O on Sb's site at the Ga core of the 30° Shockley partial in GaSb (space group F-43m) (Burgers vector 1/6⟨112⟩, line along ⟨110⟩, glide plane (111), core structure: glide set, with its core atoms paired along the line, one defect per 17.3 Å of line) was studied in HSE06 on r2SCAN geometries (remark: the same calculation in r2SCAN missed its lab check in Si; includes the potential of a charged line, which depends on the cell; an electronic state is unsure), where its defect–dislocation binding energy at E_F = E_V + 0.1 eV, positive for attraction equals 1.09 eV and its defect–dislocation binding energy at E_F = E_V + 0.69 eV, positive for attraction equals 0.69 eV.
Within dielectric-dependent r2SCAN hybrid on r2SCAN geometries, N on Se's site at the Zn core of the 30° Shockley partial in ZnSe (space group F-43m) (Burgers vector 1/6⟨112⟩, line along ⟨110⟩, glide plane (111), core structure: glide set, unreconstructed, one defect per 16.0 Å of line) (remark: the same calculation in r2SCAN missed its lab check in Si; includes the potential of a charged line, which depends on the cell) is found to have a segregation energy to the dislocation for charge state -1, sign chosen so that positive means attraction of 0.87 eV.